Computed values

Within GGA-PBEsol, WFePt2 (I4/mmm) is found to have a mean density of states in a window of roughly ±0.2 eV centred on EF of 0.821 states/eV per atom, an average Fermi velocity of 3.241 10⁵ m/s, a near-EF spin polarization of -24.92 %, a G_VRH of 142.1 GPa, an E_Hill of 366.3 GPa and a C11 of 388.9 GPa.

Within rev-vdW-DF2, a freestanding sheet of TaPtSe3Te (Cm) (1 layer thick) is found to have a mean density of states in a window of roughly ±0.2 eV centred on EF of 0.616 states/eV per atom.

A (100)-oriented film of HfTaSi (film thickness ~11 Å, plane indexed on the ordered lattice, Mo replacing the outermost Ta atoms) was studied in r²SCAN, where its mean density of states in a window of roughly ±0.2 eV centred on EF equals 0.603 states/eV per atom.

Within HSE06+D3(BJ), a freestanding sheet of ZrNb2Te6 (C2/m) (2 monolayers) (remark: doubtful: the cells may differ in a second way, such as a distortion that only some of them made, so their differences needn't come from the stated change) is found to have a mean density of states in a window of roughly ±0.2 eV centred on EF of 0.512 states/eV per atom.